Relaxed structures from a DFT study of these cases:
- O on C's site with added H near the interface of nitrided SiO2 on the polar faces of 4H-SiC
- O on C's site near the interface of nitrided SiO2 on the polar faces of 4H-SiC

They can include metastable forms and reference structures, such as a clean host or a free molecule. Learned potentials proposed many of the starting structures, and made any amorphous part.

A periodic cell (C82H4N13O63Si122, charge +3), relaxed in r2SCAN:
284
Lattice="11.0972 0 0 -0.4268 11.089 0 -0.4669 -0.38 26.8402" pbc="T T T"
C 7.978 0.701 0.533
C 2.019 2.058 0.704
C 6.339 6.51 0.739
C 3.28 7.284 0.676
C 0.203 7.946 0.667
C 10.124 2.938 0.783
N 4.998 1.376 0.914
C 1.212 5.056 0.853
N 8.367 8.785 0.875
N 5.399 9.565 0.854
N 2.444 10.248 0.935
N 10.536 10.97 0.888
N 7.089 3.605 0.968
N 4.188 4.283 0.968
N 9.245 5.822 1.002
Si 5.023 7.848 1.244
Si 7.097 10.009 1.22
Si 1.57 0.325 1.325
Si 9.719 1.137 1.276
Si 6.675 1.9 1.324
Si 3.749 2.588 1.331
Si 1.989 8.547 1.3
Si 10.039 9.286 1.26
Si 4.134 10.756 1.327
Si 0.758 3.33 1.399
Si 8.772 4.133 1.405
Si 5.837 4.776 1.415
Si 2.941 5.513 1.404
Si -0.162 6.246 1.439
Si 8.042 7.074 1.378
C 1.571 0.376 3.235
C 9.674 1.133 3.2
C 6.7 1.855 3.232
C 3.708 2.593 3.246
C 4.989 7.768 3.182
C 1.988 8.492 3.214
C 10.116 9.233 3.193
C 7.12 10.024 3.171
C 4.138 10.73 3.234
C 0.74 3.335 3.281
C 8.825 4.088 3.288
C 5.85 4.825 3.296
C 2.878 5.56 3.287
C -0.124 6.282 3.305
C 7.972 7.054 3.267
Si 6.273 0.139 3.845
Si 3.287 0.872 3.844
Si 0.29 1.608 3.839
Si 6.693 8.294 3.832
Si 3.708 9 3.823
Si 0.714 9.732 3.822
Si 8.827 10.483 3.804
Si 8.395 2.356 3.855
Si 5.419 3.089 3.877
Si 2.448 3.827 3.89
Si 10.541 4.558 3.9
Si 7.55 5.326 3.9
Si 4.579 6.06 3.883
Si 1.585 6.779 3.876
Si 9.682 7.528 3.869
C 0.718 9.731 5.744
C 8.825 10.477 5.735
C 6.276 0.138 5.772
C 3.295 0.878 5.762
C 0.287 1.613 5.755
C 8.393 2.36 5.767
C 5.424 3.092 5.785
C 2.442 3.833 5.793
C 10.544 4.564 5.799
C 7.55 5.322 5.797
C 4.575 6.061 5.788
C 1.58 6.781 5.79
C 9.678 7.518 5.773
C 6.689 8.279 5.762
C 3.708 9.001 5.757
Si 1.582 0.381 6.276
Si 9.661 1.124 6.315
Si 2.002 8.5 6.348
Si 10.099 9.232 6.328
Si 4.146 10.729 6.343
Si 6.695 1.863 6.399
Si 3.724 2.607 6.392
Si 0.734 3.339 6.389
Si 8.826 4.088 6.39
Si 5.847 4.823 6.406
Si 2.876 5.56 6.4
Si -0.135 6.295 6.393
Si 7.967 7.043 6.399
Si 4.993 7.777 6.396
Si 7.119 9.99 6.384
C 1.574 0.373 8.232
C 9.657 1.126 8.24
C 6.698 1.859 8.309
C 3.724 2.6 8.295
C 0.737 3.329 8.294
C 8.825 4.086 8.278
C 5.844 4.818 8.31
C 2.874 5.565 8.297
C -0.135 6.309 8.288
C 7.976 7.042 8.31
C 4.988 7.777 8.309
C 1.997 8.502 8.318
C 10.098 9.233 8.271
C 7.114 9.993 8.302
C 4.139 10.734 8.308
Si 10.918 -0.116 8.536
Si 2.432 10.226 8.635
Si 7.964 0.622 8.934
Si 4.993 1.382 8.938
Si 2.036 2.09 8.893
Si 10.095 2.854 8.864
Si 7.128 3.594 8.936
Si 4.144 4.332 8.949
Si 1.164 5.094 8.893
Si 9.262 5.803 8.932
Si 6.27 6.54 8.945
Si 0.282 8.013 8.942
Si 8.386 8.762 8.94
Si 5.416 9.481 8.944
Si 3.299 7.271 8.952
H 0.068 10.939 10.098
C 10.096 2.828 10.717
C 8.009 0.627 10.836
C 4.979 1.35 10.845
C 2.064 2.015 10.775
C 7.137 3.594 10.836
C 1.171 5.094 10.761
C 9.277 5.803 10.841
C 6.272 6.548 10.848
C 8.419 8.781 10.842
C 4.146 4.334 10.867
C 3.274 7.305 10.869
C 0.297 8.039 10.861
C 5.383 9.49 10.855
C -0.031 -0.12 11.071
O 2.42 10.255 11.084
Si 0.735 3.324 11.177
Si 9.707 1.172 11.478
Si 6.717 1.874 11.468
Si 3.719 2.613 11.501
Si 8.867 4.063 11.458
Si 5.87 4.823 11.502
Si 2.842 5.536 11.517
Si -0.118 6.254 11.516
Si 7.989 7.04 11.461
Si 4.993 7.746 11.526
Si 7.127 10.003 11.483
Si 4.218 10.753 11.543
Si 1.965 8.417 11.568
Si 10.109 9.229 11.556
Si 1.617 0.472 11.724
C 0.745 3.311 12.901
C 6.693 1.88 13.329
C 8.003 7.054 13.32
C 9.737 1.164 13.363
C 3.699 2.61 13.403
C 8.909 4.044 13.372
C 5.911 4.83 13.408
C 2.829 5.504 13.444
C 4.972 7.72 13.436
C 1.972 8.492 13.399
C 10.116 9.296 13.435
C 7.115 10.005 13.362
C 4.139 10.713 13.388
C -0.12 6.249 13.46
C 1.626 0.416 13.603
Si 2.221 3.738 13.923
Si -0.371 4.382 13.93
Si 6.28 0.165 13.996
Si 0.354 1.852 13.969
Si 8.412 2.358 13.964
Si 5.441 3.133 14.034
Si 7.668 5.326 13.955
Si 9.674 7.566 14.012
Si 6.707 8.256 14.006
Si 3.697 8.972 13.976
Si 8.806 10.545 13.989
Si 3.368 0.905 14.094
Si 4.56 5.954 14.089
Si 1.57 6.715 14.134
Si 0.716 9.723 14.15
C 0.743 3.312 15.229
H 6.71 8.257 15.484
O 8.411 2.185 15.592
O 7.963 5.442 15.558
O 3.477 8.946 15.582
O 8.567 10.736 15.61
N 6.324 0.413 15.722
O 3.675 0.975 15.694
O 4.55 5.671 15.713
N 9.501 7.765 15.706
N 5.405 3.11 15.778
N 1.644 6.786 15.888
N 0.739 9.409 15.865
Si 7.946 0.753 16.25
H 0.725 3.29 16.317
Si 5.098 1.48 16.36
Si 2.142 8.422 16.36
Si 8.992 6.301 16.478
O 10.375 5.431 16.698
Si 5.021 4.501 16.778
Si -0.631 8.763 16.755
Si 0.621 6.234 17.221
O 6.135 5.183 17.73
O 0.043 7.668 17.748
O 7.925 0.873 17.816
O 3.913 3.923 17.84
O 8.235 6.76 17.788
O 2.622 8.386 17.866
O 9.746 9.681 17.858
O 4.953 1.54 17.962
O 1.173 5.632 18.628
Si 6.881 6.352 18.571
O 5.968 7.681 18.705
O 0.304 0.629 18.828
Si 4.007 2.599 18.799
O 2.538 1.966 18.977
Si 7.627 0.388 19.333
Si 10.02 10.469 19.252
Si 2.488 8.835 19.411
O 6.039 10.34 19.351
O 2.09 10.399 19.377
Si 1.74 0.719 19.588
O 9.019 -0.23 19.824
Si 5.553 8.834 19.776
O 7.442 5.8 19.965
O 3.966 8.764 20.038
O 10.155 6.202 20.126
Si 0.695 6.351 20.059
O 1.443 7.811 20.116
O 7.413 1.744 20.172
O 4.636 2.852 20.246
O -0.364 9.787 20.571
Si 8.818 5.519 20.782
O 8.938 3.895 20.902
O 1.43 0.841 21.184
O 6.262 8.431 21.161
Si 7.929 2.714 21.381
O 1.211 5.613 21.404
Si 5.134 2.628 21.769
Si 0.219 10.651 21.844
O 6.558 3.383 21.95
O 5.42 1.072 22.149
O 8.586 6.166 22.233
O 7.586 10.435 22.173
O 8.671 1.835 22.525
Si 6.609 9.205 22.522
O 10.534 0.022 22.785
O 3.983 3.125 22.77
O 1.269 9.877 22.806
Si 8.982 0.32 23.009
Si 1.306 5.769 23.006
O 5.294 9.8 23.242
O 2.369 6.91 23.437
Si 5.266 0.229 23.522
Si 7.728 6.624 23.5
O 7.339 8.179 23.49
O 1.825 4.368 23.593
O 6.394 5.717 23.657
O -0.091 6.137 23.724
O 3.711 0.218 23.881
Si 3.189 3.66 24.056
Si 2.036 10.34 24.163
O 8.635 0.009 24.582
O 4.595 7.316 24.743
O 6.132 0.86 24.767
O 4.205 4.676 24.804
Si 5.302 5.856 24.825
O 8.63 6.526 24.822
Si 2.994 7.516 24.786
O 2.567 9.046 24.953
O 1.5 0.115 25.133
O 2.659 2.525 25.087
Si 10.126 6.05 25.073
O -0.06 2.15 25.196
O 8.255 2.375 25.346
Si 7.594 0.868 25.484
O 9.991 4.47 25.46
Si 1.42 1.644 25.655
Si 9.729 2.911 25.791
O 2.507 6.684 26.112
O -0.286 7.139 26.11
O 6.152 5.839 26.204
H 0.791 4.683 26.602

A periodic cell (C82H4N13O63Si122, charge +3), relaxed in r2SCAN:
284
Lattice="11.0972 0 0 -0.4268 11.089 0 -0.4669 -0.38 26.8402" pbc="T T T"
C 7.997 0.698 0.532
C 3.283 7.256 0.645
C 0.235 7.918 0.648
C 2.035 2.051 0.706
C 6.34 6.5 0.73
C 10.139 2.934 0.784
N 5.017 1.371 0.917
C 1.223 5.038 0.854
N 8.397 8.778 0.882
N 5.419 9.565 0.856
N 2.466 10.25 0.936
N 10.556 10.964 0.894
N 7.104 3.601 0.964
N 4.2 4.269 0.967
N 9.255 5.817 1.001
Si 7.122 10.012 1.225
Si 1.588 0.328 1.341
Si 9.735 1.135 1.286
Si 6.694 1.895 1.331
Si 3.763 2.574 1.344
Si 5.044 7.866 1.262
Si 2.011 8.573 1.319
Si 10.061 9.294 1.278
Si 4.156 10.762 1.343
Si 0.771 3.313 1.412
Si 8.786 4.122 1.414
Si 5.847 4.759 1.422
Si 2.95 5.484 1.412
Si -0.149 6.223 1.45
Si 8.066 7.073 1.39
C 1.595 0.367 3.242
C 9.703 1.123 3.203
C 6.726 1.849 3.23
C 5.003 7.758 3.173
C 2.012 8.479 3.207
C 10.147 9.222 3.197
C 7.147 10.017 3.166
C 4.16 10.726 3.239
C 3.725 2.579 3.251
C 0.757 3.319 3.288
C 8.844 4.078 3.289
C 5.866 4.815 3.293
C 2.893 5.548 3.283
C -0.109 6.273 3.305
C 7.988 7.045 3.269
Si 6.715 8.294 3.845
Si 3.729 9.005 3.848
Si 8.85 10.485 3.828
Si 6.296 0.137 3.857
Si 3.299 0.863 3.882
Si 0.315 1.594 3.881
Si 8.419 2.346 3.877
Si 5.435 3.078 3.889
Si 2.463 3.813 3.905
Si 10.558 4.545 3.914
Si 7.566 5.315 3.91
Si 4.592 6.049 3.89
Si 1.602 6.768 3.89
Si 9.704 7.526 3.894
Si 0.735 9.739 3.862
C 8.858 10.468 5.738
C 6.306 0.129 5.756
C 3.308 0.857 5.783
C 0.325 1.586 5.786
C 8.431 2.34 5.773
C 5.442 3.079 5.783
C 2.461 3.818 5.793
C 10.565 4.552 5.798
C 7.569 5.312 5.793
C 4.592 6.05 5.781
C 1.602 6.771 5.782
C 9.702 7.525 5.785
C 6.708 8.272 5.756
C 3.731 8.99 5.752
C 0.747 9.718 5.764
Si 1.608 0.347 6.404
Si 9.708 1.098 6.389
Si 6.727 1.849 6.402
Si 3.739 2.585 6.41
Si 0.755 3.317 6.412
Si 8.85 4.072 6.4
Si 5.865 4.808 6.413
Si 2.893 5.543 6.407
Si -0.111 6.285 6.402
Si 7.993 7.033 6.408
Si 5.013 7.765 6.404
Si 2.029 8.485 6.392
Si 10.134 9.245 6.402
Si 7.153 9.985 6.388
Si 4.18 10.718 6.371
C 1.625 0.318 8.328
C 9.705 1.099 8.27
C 6.719 1.859 8.293
C 3.731 2.587 8.298
C 0.75 3.315 8.301
C 8.836 4.087 8.274
C 5.853 4.811 8.303
C 2.889 5.545 8.289
C -0.117 6.303 8.283
C 7.992 7.04 8.302
C 5.009 7.765 8.299
C 2.031 8.482 8.292
C 10.136 9.26 8.301
C 7.156 9.988 8.284
C 4.195 10.719 8.262
Si 2.528 10.176 8.836
Si 7.997 0.624 8.929
Si 5.012 1.361 8.915
Si 2.042 2.047 8.924
Si 10.1 2.834 8.872
Si 7.142 3.588 8.932
Si 1.178 5.08 8.895
Si 9.282 5.801 8.931
Si 6.288 6.53 8.942
Si 0.309 8.021 8.931
Si 8.433 8.762 8.938
Si 5.466 9.474 8.926
Si -0.11 -0.109 8.957
Si 4.154 4.309 8.953
Si 3.312 7.251 8.95
O 2.884 9.925 10.526
C 10.068 2.852 10.721
C 7.952 0.642 10.825
C 4.959 1.341 10.809
C 2.022 2.021 10.8
C 7.13 3.598 10.825
C 1.167 5.106 10.758
C 9.281 5.82 10.832
C 6.282 6.533 10.836
C 0.312 8.07 10.835
C 8.434 8.777 10.83
C 5.48 9.46 10.831
C 10.889 -0.054 10.856
C 4.14 4.305 10.86
C 3.293 7.251 10.864
Si 0.705 3.347 11.188
Si 6.673 1.879 11.444
Si 7.991 7.056 11.449
Si 4.242 10.696 11.412
Si 9.634 1.184 11.459
Si 3.682 2.585 11.493
Si 8.853 4.086 11.456
Si 5.855 4.818 11.493
Si 2.847 5.525 11.51
Si -0.112 6.298 11.499
Si 5.004 7.739 11.505
Si 2.003 8.455 11.492
Si 10.113 9.306 11.495
Si 7.15 9.998 11.465
Si 1.324 0.531 11.746
H 1.508 10.29 11.778
C 0.701 3.346 12.914
C 6.646 1.902 13.303
C 7.989 7.079 13.307
C 7.092 10.026 13.342
C 4.066 10.718 13.286
C 9.681 1.208 13.356
C 3.66 2.629 13.389
C 8.879 4.075 13.369
C 5.889 4.842 13.399
C 2.813 5.519 13.436
C -0.136 6.291 13.437
C 4.963 7.734 13.419
C 1.963 8.528 13.357
C 10.102 9.343 13.395
C 1.488 0.513 13.665
Si 6.221 0.177 13.939
Si 2.18 3.768 13.926
Si -0.402 4.439 13.93
Si 7.641 5.357 13.947
Si 3.671 8.992 13.935
Si 3.283 0.919 14.035
Si 0.281 1.919 14.021
Si 8.36 2.387 13.952
Si 5.393 3.146 14.017
Si 9.661 7.616 13.98
Si 6.689 8.282 13.992
Si 8.779 10.583 13.968
Si 4.539 5.975 14.082
Si 1.557 6.755 14.101
Si 0.689 9.78 14.126
C 0.686 3.399 15.245
H 6.696 8.28 15.47
O 3.471 8.972 15.549
O 3.632 0.959 15.636
O 8.338 2.205 15.582
O 7.933 5.482 15.551
O 8.533 10.758 15.594
N 6.268 0.41 15.674
O 4.541 5.686 15.709
N 9.487 7.805 15.681
N 5.358 3.112 15.764
N 0.731 9.431 15.842
N 1.631 6.816 15.862
Si 7.888 0.758 16.215
Si 5.04 1.472 16.315
H 0.669 3.402 16.332
Si 2.135 8.452 16.326
Si 8.968 6.348 16.456
O 10.344 5.474 16.69
Si -0.635 8.793 16.73
Si 5.006 4.508 16.765
Si 0.604 6.266 17.189
O 6.129 5.184 17.721
O 0.031 7.697 17.731
O 7.86 0.863 17.785
O 3.908 3.937 17.846
O 8.21 6.801 17.772
O 2.613 8.417 17.838
O 9.745 9.711 17.838
O 4.895 1.522 17.922
O 1.161 5.655 18.596
Si 6.867 6.361 18.554
O 5.937 7.677 18.713
O 0.276 0.662 18.84
Si 3.989 2.597 18.778
O 2.511 1.994 18.981
Si 10.002 10.486 19.236
Si 7.6 0.387 19.306
Si 2.467 8.856 19.381
O 6.013 10.34 19.358
O 2.063 10.419 19.361
Si 1.719 0.741 19.581
O 8.993 -0.226 19.799
Si 5.524 8.835 19.773
O 7.44 5.813 19.952
Si 0.689 6.367 20.025
O 3.936 8.778 20.032
O 10.151 6.208 20.115
O 1.426 7.83 20.095
O 7.4 1.744 20.153
O 4.635 2.818 20.229
O -0.385 9.804 20.562
Si 8.815 5.519 20.759
O 8.933 3.894 20.879
O 1.426 0.85 21.185
O 6.224 8.432 21.168
Si 7.925 2.712 21.355
O 1.213 5.629 21.377
Si 5.139 2.613 21.748
Si 0.211 10.659 21.831
O 6.555 3.38 21.932
O 5.431 1.064 22.154
O 8.598 6.148 22.228
O 7.59 10.425 22.163
O 8.665 1.834 22.505
Si 6.606 9.204 22.516
O 10.534 0.026 22.787
O 3.996 3.117 22.761
O 1.264 9.882 22.798
Si 8.979 0.322 22.992
Si 1.321 5.766 22.973
O 5.311 9.801 23.273
O 2.386 6.903 23.422
Si 5.275 0.232 23.53
Si 7.748 6.624 23.49
O 7.344 8.172 23.478
O 1.841 4.368 23.567
O 6.419 5.709 23.67
O -0.062 6.139 23.722
O 3.718 0.211 23.887
Si 3.198 3.653 24.039
Si 2.032 10.344 24.15
O 8.631 0.014 24.569
O 4.6 7.309 24.748
O 6.133 0.874 24.778
O 4.21 4.676 24.797
Si 5.313 5.848 24.817
O 8.659 6.545 24.817
Si 3.005 7.525 24.759
O 2.555 9.04 24.945
O 1.506 0.113 25.134
O 2.664 2.529 25.081
Si 10.146 6.041 25.057
O -0.045 2.155 25.199
O 8.268 2.38 25.347
Si 7.601 0.873 25.481
O 10.005 4.472 25.463
Si 1.433 1.642 25.657
Si 9.742 2.908 25.794
O 2.526 6.683 26.113
O -0.254 7.156 26.106
O 6.153 5.853 26.208
H 0.8 4.654 26.604

A periodic cell (C82H4N13O63Si122, charge +3), relaxed in r2SCAN:
284
Lattice="11.0972 0 0 -0.4268 11.089 0 -0.4669 -0.38 26.8402" pbc="T T T"
C 7.981 0.716 0.518
C 3.271 7.274 0.636
C 0.224 7.938 0.64
C 2.02 2.071 0.694
C 6.329 6.521 0.725
C 10.124 2.952 0.772
C 1.211 5.063 0.841
N 5.407 9.583 0.839
N 5.004 1.393 0.899
N 7.092 3.626 0.95
N 8.385 8.794 0.867
N 2.452 10.271 0.92
N 10.54 10.982 0.878
N 4.188 4.293 0.955
N 9.244 5.838 0.995
Si 7.109 10.029 1.209
Si 1.572 0.347 1.325
Si 9.717 1.153 1.269
Si 6.681 1.918 1.313
Si 3.751 2.597 1.327
Si 5.033 7.886 1.251
Si 1.998 8.595 1.305
Si 10.046 9.314 1.265
Si 4.144 10.782 1.323
Si 0.758 3.338 1.395
Si 8.773 4.143 1.404
Si 5.834 4.78 1.414
Si 2.938 5.505 1.405
Si -0.16 6.245 1.444
Si 8.055 7.093 1.385
C 7.138 10.031 3.147
C 1.577 0.389 3.221
C 9.682 1.141 3.181
C 6.714 1.874 3.209
C 3.714 2.605 3.231
C 4.992 7.775 3.161
C 2 8.498 3.189
C 10.132 9.239 3.182
C 4.151 10.745 3.216
C 0.745 3.349 3.268
C 8.832 4.098 3.28
C 5.854 4.835 3.285
C 2.881 5.569 3.276
C -0.121 6.295 3.298
C 7.975 7.064 3.264
Si 6.295 0.16 3.827
Si 3.288 0.888 3.849
Si 0.289 1.627 3.844
Si 6.702 8.312 3.839
Si 3.716 9.023 3.829
Si 0.719 9.756 3.84
Si 8.836 10.503 3.817
Si 8.405 2.367 3.866
Si 5.423 3.097 3.877
Si 2.451 3.835 3.894
Si 10.545 4.569 3.906
Si 7.554 5.334 3.906
Si 4.58 6.068 3.886
Si 1.59 6.789 3.884
Si 9.69 7.545 3.89
C 6.318 0.152 5.711
C 3.297 0.881 5.738
C 0.286 1.629 5.726
C 3.72 9.006 5.728
C 0.729 9.738 5.735
C 8.846 10.481 5.732
C 8.418 2.359 5.766
C 5.434 3.095 5.773
C 2.45 3.839 5.786
C 10.552 4.579 5.793
C 7.557 5.328 5.791
C 4.581 6.067 5.779
C 1.59 6.793 5.779
C 9.688 7.541 5.781
C 6.695 8.287 5.753
Si 1.566 0.399 6.309
Si 4.195 10.743 6.3
Si 9.696 1.114 6.376
Si 6.718 1.863 6.395
Si 3.731 2.599 6.395
Si 0.74 3.34 6.396
Si 8.839 4.088 6.399
Si 5.855 4.822 6.412
Si 2.881 5.565 6.41
Si -0.122 6.308 6.407
Si 7.98 7.048 6.41
Si 4.997 7.783 6.402
Si 2.015 8.511 6.378
Si 10.124 9.258 6.398
Si 7.138 10 6.384
C 4.226 10.747 8.144
C 1.55 0.4 8.16
C 9.697 1.102 8.266
C 6.711 1.864 8.296
C 3.729 2.596 8.287
C 0.738 3.337 8.288
C 8.829 4.093 8.276
C 5.843 4.821 8.306
C 2.876 5.574 8.299
C -0.124 6.323 8.292
C 7.978 7.047 8.306
C 4.988 7.781 8.303
C 2.017 8.534 8.295
C 10.125 9.262 8.303
C 7.132 9.995 8.29
Si 2.486 10.314 8.61
Si -0.095 -0.107 8.918
Si 7.993 0.626 8.929
Si 5.003 1.348 8.911
Si 2.031 2.059 8.88
Si 10.096 2.836 8.867
Si 7.132 3.59 8.934
Si 1.166 5.091 8.898
Si 9.273 5.808 8.936
Si 6.27 6.544 8.946
Si 8.414 8.771 8.94
Si 5.413 9.503 8.912
Si 4.141 4.324 8.951
Si 3.285 7.298 8.963
Si 0.309 8.04 8.958
H 2.696 10.791 9.929
C 10.081 2.82 10.717
C 7.988 0.619 10.83
C 4.95 1.312 10.837
C 2.048 1.986 10.768
C 7.121 3.579 10.83
C 1.16 5.08 10.763
C 9.267 5.797 10.839
C 6.258 6.541 10.845
C 8.394 8.776 10.839
C 5.339 9.49 10.843
C -0.068 -0.125 10.853
C 4.131 4.319 10.864
C 3.248 7.307 10.888
C 0.294 8.032 10.884
Si 0.724 3.301 11.175
Si 9.71 1.133 11.456
Si 6.689 1.85 11.461
Si 3.691 2.585 11.49
Si 8.855 4.051 11.452
Si 5.852 4.811 11.496
Si 2.826 5.53 11.521
Si -0.126 6.256 11.519
Si 7.976 7.039 11.457
Si 4.97 7.742 11.523
Si 10.099 9.269 11.512
Si 7.094 9.999 11.474
O 2.337 10.157 11.558
Si 4.15 10.719 11.59
Si 1.534 0.396 11.671
Si 1.942 8.42 11.656
C 0.73 3.293 12.9
C 9.717 1.154 13.349
C 6.673 1.865 13.325
C 7.991 7.044 13.316
C 3.682 2.588 13.397
C 8.892 4.032 13.363
C 5.897 4.815 13.402
C 4.962 7.707 13.44
C 10.107 9.295 13.417
C 7.098 9.995 13.358
C 4.14 10.694 13.441
C 2.815 5.48 13.454
C -0.135 6.229 13.466
C 1.95 8.419 13.489
C 1.564 0.411 13.6
Si 8.395 2.345 13.948
Si 2.2 3.716 13.924
Si -0.389 4.367 13.926
Si 7.652 5.316 13.948
Si 6.263 0.152 14.013
Si 0.328 1.837 13.972
Si 5.416 3.116 14.027
Si 9.664 7.564 13.999
Si 6.694 8.248 14.004
Si 3.68 8.947 14.019
Si 8.793 10.54 13.978
Si 3.326 0.884 14.092
Si 4.545 5.943 14.088
Si 1.55 6.682 14.172
Si 0.697 9.711 14.169
C 0.712 3.305 15.229
H 6.705 8.249 15.483
O 8.397 2.183 15.581
O 7.942 5.432 15.555
O 3.483 8.906 15.631
O 8.553 10.731 15.604
N 6.314 0.412 15.737
O 3.646 0.972 15.698
O 4.548 5.671 15.716
N 9.494 7.751 15.701
N 5.383 3.103 15.776
N 1.621 6.747 15.925
N 0.726 9.389 15.892
Si 7.939 0.754 16.245
H 0.691 3.292 16.317
Si 5.074 1.471 16.354
Si 2.125 8.39 16.375
Si 8.972 6.292 16.47
O 10.342 5.411 16.723
Si 5.007 4.494 16.773
Si 10.45 8.743 16.764
Si 0.589 6.212 17.239
O 6.117 5.169 17.743
O 7.936 0.875 17.814
O 3.894 3.922 17.837
O 8.211 6.757 17.78
O 0.007 7.645 17.771
O 2.59 8.357 17.889
O 9.719 9.663 17.865
O 4.936 1.536 17.961
O 1.152 5.616 18.648
Si 6.862 6.348 18.565
O 5.947 7.676 18.706
O 0.291 0.615 18.823
Si 3.989 2.597 18.788
O 2.522 1.963 18.979
Si 10.003 10.459 19.247
Si 7.622 0.388 19.323
O 6.033 10.339 19.348
Si 2.474 8.828 19.421
O 2.077 10.393 19.389
Si 1.725 0.714 19.58
O 9.01 -0.226 19.835
Si 5.54 8.834 19.768
O 7.428 5.816 19.972
O 3.955 8.768 20.047
O 10.142 6.213 20.143
Si 0.682 6.351 20.062
O 1.435 7.806 20.146
O 7.399 1.742 20.17
O 4.618 2.855 20.241
O -0.38 9.779 20.571
Si 8.804 5.525 20.778
O 8.924 3.901 20.897
O 1.412 0.841 21.179
O 6.25 8.434 21.159
Si 7.919 2.715 21.37
O 1.2 5.596 21.404
Si 5.125 2.63 21.754
Si 0.205 10.649 21.833
O 6.549 3.381 21.947
O 5.4 1.074 22.143
O 8.588 6.162 22.243
O 7.567 10.445 22.177
O 8.668 1.842 22.518
Si 6.594 9.212 22.514
O 10.525 0.017 22.784
O 3.984 3.139 22.769
O 1.261 9.882 22.803
Si 8.976 0.327 22.999
Si 1.309 5.768 22.994
O 5.28 9.802 23.245
O 2.374 6.914 23.42
Si 5.259 0.236 23.516
Si 7.733 6.641 23.499
O 7.324 8.188 23.489
O 1.827 4.382 23.612
O 6.407 5.721 23.669
O -0.078 6.157 23.726
O 3.706 0.221 23.893
Si 3.193 3.664 24.055
Si 2.021 10.353 24.154
O 8.637 0.022 24.578
O 4.589 7.321 24.745
O 6.131 0.872 24.756
O 4.207 4.684 24.811
Si 5.303 5.861 24.817
O 8.642 6.566 24.827
Si 2.994 7.537 24.755
O 2.544 9.051 24.951
O 1.487 0.125 25.129
O 2.665 2.528 25.085
Si 10.128 6.057 25.058
O -0.056 2.174 25.187
O 8.254 2.392 25.335
Si 7.593 0.882 25.471
O 9.986 4.487 25.455
Si 1.419 1.655 25.649
Si 9.727 2.922 25.782
O 2.515 6.692 26.107
O -0.265 7.174 26.1
O 6.149 5.877 26.205
H 0.791 4.685 26.59
